Computed values

| compound | symmetry | method | remark | E_form [eV/atom] |
|---|---|---|---|---|
| In₄Ga₃P₃As₄ | R3m, no. 160 | PET-OMat-S (machine-learned potential) | - | -0.26 |
| BaMn₃O₄ (barium manganese oxide) | Cmmm, no. 65 | DFT-r2SCAN | - | -2.04 |
| Nb₂Pt₂S₆TeSe | Cm, no. 8 | DFT (LDA) | doubtful: it includes the strain energy of another functional's geometry | -0.68 |
| Nb2MoO6 | P-31m | DFT-PBEsol | - | -2.33 |